First-principles data

[HSE06] monoclinic HfO2, Ti in an interstitial position (remark: a lower state may be missing; less sure for a partly filled d or f shell; a charge may not be stable; the host's gap may be too narrow; this method missed its lab check): (1+/0) defect level above the top of the valence band = 4.95 eV, (1+/0) defect level below the bottom of the conduction band = 0.73 eV, (0/1-) defect level above the top of the valence band = 5.12 eV, (0/1-) defect level below the bottom of the conduction band = 0.56 eV, (1-/2-) defect level above the top of the valence band = 5.50 eV, (1-/2-) defect level below the bottom of the conduction band = 0.18 eV
[CCSD(T)//ωB97X-D3(BJ)] H-loss channel forming YH(NH2)⁻ in DEA to gaseous YH2(NH2) (remark: not checked against measurements): minimum energy thermochemically required for the reaction at 0 K = 2.10 eV
[CCSD(T) with measured sublimation enthalpies and rev-vdW-DF2's formation energy of the solid] reaction Ni(CH2CHCH2)Cp(g) + 15/4 Al(CH3)3(g) → NiAl(s) + 11/4 Al(CH3)2Cp(g) + 27/4 H2(g): ΔHr at 298 K = 0.94 eV
[ωB97M(2)//PBE0-D3(BJ)] the gas-phase reaction Ti(SiMe3)4 → Ti(SiMe3)3 + SiMe3 (remark: not checked against measurements): reaction enthalpy for bond cleavage at 298 K = 219.5 kJ/mol